Simulation summary

At the HSE06 level, the (001) surface of C₃FeLa₃ (space group Cmcm) (thickness t = 10.9 Å) shows a magnetization M of 0.27 μB/atom. At the LDA level, the (010) surface of AgBa₂Sr (space group Pnma) (thickness t = 11.1 Å) shows a computed band gap Eg of 0.00 eV. According to r2SCAN, a V_Ta⁰ center (site 1 of 3) in MoTa₅ (space group P4/mmm) (24-atom host supercell) has a near-Fermi-level density of states (DOS, window half-width ≈ 0.4 eV) of 1.111 states/eV per atom. According to PBEsol, MnSn₂ (space group I4/mcm) has an a of 6.506 Å and a lattice parameter c of 5.318 Å. When it is measured, a = 6.659 Å (CuAl2 (C16) type, X-ray diffraction). At the PBEsol level, GaSe₂Tl (space group I4/mcm) shows a VRH shear modulus G of 16.59 GPa, a polycrystalline Young's modulus (Hill) of 42.69 GPa, an elastic stiffness c11 of 49.86 GPa, an elastic stiffness c12 of 20.76 GPa, an elastic stiffness c13 of 18.79 GPa and an elastic stiffness c33 of 92.32 GPa. At the PBEsol level, a N_O center in a sheet of H₂O₆P₂Zr (sublattice concentration 1/18) shows a substitutional energy of 5.26 eV. According to r2SCAN+rVV10, the (112̄0) surface of CrRbSe₂ (space group R3̄m) (thickness t = 5.7 Å) has an electron work function of 3.56 eV. At the SOGGA level, a (001) film of Pt6Cu5Sb (about 12 Å thick (on the ordered crystal's own axes), with Au for the outermost Cu) shows a near-Fermi-level density of states (DOS, window half-width ≈ 0.2 eV) of 0.478 states/eV per atom. According to SCAN+rVV10, the (001) surface of KNaZnO2 (space group C2/c) (8.9 Å film) (remark: doubtful: it includes the strain energy of another functional's geometry) has an E_surf of 0.67 J m-2. At the r2SCAN level, In₂Mg (space group P6̄2m) (remark: doubtful) shows a near-Fermi-level density of states (DOS, window half-width ≈ 0.2 eV) of 0.454 states/eV per atom. At the r2SCAN level, a slab cut parallel to the (110) plane of Mn₃MoTi₂ (approximately 8 Å thick, with Fe on the outermost Mn sites) (remark: doubtful) shows a near-Fermi-level density of states (DOS, window half-width ≈ 0.2 eV) of 0.677 states/eV per atom, a spin polarization near EF of -29.97 % and a maximum local spin moment of 2.361 Bohr magnetons. According to r2SCAN, a neutral Zr vacancy in ZrTiPd (space group P4/mmm) (54-atom cell) has a near-Fermi-level density of states (DOS, window half-width ≈ 0.4 eV) of 0.802 states/eV per atom.